Calculated properties

| Formula | Space group | System | Method | Remark | Result |
|---|---|---|---|---|---|
| the gas-phase dissociation ReO2(OH) → ReO(OH) + O | - | - | r2SCAN-D4//ωB97X-D3(BJ) | not checked against measurements | D_0 7.20 eV |
| CoAl | Pm-3m, #221 | suspended (110)-oriented film, 3.99 nm in thickness,, at 300 K, for charge transport in the [001] direction in a slab of 20 atomic planes | DFT (PBEsol) | not checked against measurements | conductance per unit width in the ballistic limit 26.2 G₀/nm; ballistic Landauer conductance per cross-sectional area G/A 0.509 ×10¹⁵ S/m²; ratio of ballistic conductance per cross-sectional area to that of the bulk 1.05; σ/σ_bulk in the constant relaxation time approximation with τ = τ_bulk 0.864 |
| ScBr2 adsorbed on the Al/Sc-terminated Al3Sc(111) surface | - | - | RPBE//rev-vdW-DF2 | the same calculation in rev-vdW-DF2 missed its lab check | formation energy referenced to solid Sc and gas-phase HBr and H2 -4.35 eV |
| HCOOH* dissociation to CHOH* + O* on O/Mo(110) with an initial coverage of 10.7 O atoms/nm² | - | supercell area of 1.12 nm² | rev-vdW-DF2 | this method missed its lab check on clean surfaces' barriers; the layer rearranges into a lower form than its reference; the layer has a lower arrangement that the search missed; the barrier may be far too high, as the path may not begin at the reactant's lowest pose; counts from the reactant's rearranged layer; the top may be too high, as its layer is in a higher form than the reactant's | transition-state energy relative to the adsorbed reactant 1.13 eV |
| Ru atom dissolved interstitially in amorphous SiBCN with 8% H content | - | q = 0, average of the lowest-energy sites of the cells | r2SCAN meta-GGA | not checked against measurements; the glass is a bond-switching model; the guest binds to a flaw of the glass in some cells; the glass settled further in some cells | solution energy with respect to elemental bulk Ru 0.84 eV; solution energy relative to a free Ru atom -5.43 eV |
| p(2×2) asymmetric-dimer reconstruction of clean Si(100) | - | S atom (bonded to C, and to Si of the surface) of intact adsorbed COS, θ = 0.85 nm⁻² | PBEsol ΔSCF on r2SCAN+rVV10 geometries | its lab check passed, but had no case like this; partly dissociated, with a bond stretched by over 18% | sulfur 2p3/2 ionisation energy referred to the adsorbate-free surface's vacuum level after calibration against a single measured line 166.81 eV |
| hexagonal La2O3 | P-3m1, #164 | Nb(La) center | DD-RSH-CAM | a further charge may be stable | highest stable defect charge state 2 e; lower end of the stable charge-state range -2 e |
| NaCl-type GaN with Y substituting 16.7% of the cations | - | stress-free, Ga40Y8N48 SQS supercell, one configuration | DFT-LDA | the same calculation in r2SCAN+rVV10 missed its lab check | E − Ewz 595.3 meV per formula unit |
| octafluorocyclobutane adsorbed on amorphous Al2O3 with 7.2 OH per nm² | - | coverage 0.90 per nm², intact | r2SCAN+rVV10 | not checked against measurements; one small patch, and a learned potential made the glass; the surface is metastable, as it has a lower form; a bond of the surface opens | Ead (negative values indicate attraction to the surface) -0.76 eV |
| amorphous Ga2O3 (a-Ga2O3) | - | O atom (bonded to 3 Ga; 2.97 Å from the defect) at interstitial H (charge +1; as a hydroxyl; nearest metals Ga at 2.3 Å, Ga at 2.4 Å, Ga at 2.4 Å, Ga at 2.8 Å and Ga at 3.0 Å) | HSE06 on r2SCAN geometries | such values missed their lab check; a learned potential made the glass | ¹⁷O QCC (C_Q) 6.43 MHz |
| 3C-SiC | F-43m | interstitial C, 3C polytype, charge +1, spin 1/2, about D2 symmetry, nucleus: Si with 4 C at 1.87 to 1.90 Å, 3.08 Å from the atom with the most spin, mean of 4 alike | HSE06 hybrid DFT | the isotropic part lacks core polarization | ²⁹Si isotropic hf coupling (Axx + Ayy + Azz)/3 -3.63 MHz; axial spin-dipolar term b of the ²⁹Si A-tensor (A∥ = a_iso + 2b) -0.40 MHz |
| a-InGaZnO4 obtained at a quenching rate of 270 K ps⁻¹ | - | O atom (bonded to 2 In and 2 Ga; 3.95 Å from the defect) at interstitial H (charge -1; as H on metal; nearest metals Ga at 1.5 Å, Zn at 2.5 Å, In at 2.6 Å, Zn at 2.9 Å and In at 3.3 Å) | LAK on r2SCAN geometries | such values missed their lab check; a learned potential made the glass; usually not the lowest form at this charge | ¹⁷O QCC (C_Q) 4.58 MHz |
| Ni3Si | Pm-3m | slip by 1/2[110] on (001), between atomic planes 1.73 Å apart | PBEsol on r2SCAN geometries | not checked against measurements | unstable stacking energy, atoms relaxed only perpendicular to the fault plane 1628 mJ/m²; GSFE at full slip (normal relaxation only) 626 mJ/m² |
| reaction MoO2Cl2(g) + 5 SiH3CH3(g) → MoSi2(s) + SiCl2(g) + 2 SiO(g) + 15/2 H2(g) + 5 CH3(g) | - | - | optB88-vdW//rev-vdW-DF2 | this method missed its lab check, putting depositions too far uphill | electronic contribution to the reaction energy 12.52 eV; reaction free energy at 200 °C with each gas at 1 bar 5.84 eV; reaction free energy at 300 °C with each gas at 1 bar 4.64 eV; reaction free energy at 400 °C with each gas at 1 bar 3.43 eV |
| gas-phase reaction e + IrCl2(OH) → OH⁺ + IrCl2 + 2e | - | - | r2SCAN-D4//ωB97X-D3(BJ) | not checked against measurements; a ground state's spin is unsure | 0 K thermochemical threshold energy 15.68 eV |
| monoclinic HfO2 | P21/c | F on O's site next to interstitial H, on the O site with 4 Hf neighbours at a mean 2.20 Å, net spin 1 μB at charge -1 and 0 μB at charge -2, in a metastable form at charge -1 | HISS | it has rearranged away from the named sites; one charge is never the lowest (negative U) | configuration coordinate displacement ΔQ for the -1/-2 transition 2.98 amu^½ Å; ΔR_max between charge states -1 and -2 0.22 Å |